DFT results

DD-PBE0 on HSE06 geometries run on wurtzite GaN in P63mc, F on N's site next to P on N's site, charge +1, spin 1/2, about C1 symmetry, nucleus: Ga with 4 N at 1.94 to 1.95 Å, 3.14 Å from the atom with the most spin (remark: this charge is never the stable one; the isotropic part lacks core polarization) finished: ⁶⁹Ga isotropic hyperfine coupling = 51.4 MHz, Ga-69 dipolar hyperfine constant A_dip (A∥ = A_iso + 2A_dip) = 3.22 MHz